Calculated properties

ordered Sr0.5Ca0.5CO3 [Pmc21], point defect La_Ca / r2SCAN with HSE06 band edges (remark: further charges may be stable) / emission bandwidth at 300 K for hole capture by a center of charge -1: 1.00 eV
RbH2PO2(2 1 0) surface [Pnma], top layer H, then O, from the bulk band edges / r²SCAN / ionization potential (IP): 6.38 eV
alpha-SnO [P4/nmm], H_i-K_Sn complex / r²SCAN / binding energy of the complex (isolated defects minus complex) for K_Sn^1- + H_i^1+ ⇌ (K_Sn-H_i)^0: 0.59 eV
Ge2TeSe [Pm], Co on Ge's site, site 1b at 0.46 0.5 0.47, in the growth that favours it most / r2SCAN+rVV10 with HSE06 band edges (remark: further charges may be stable) / defect formation energy at mid-gap: 0.75 eV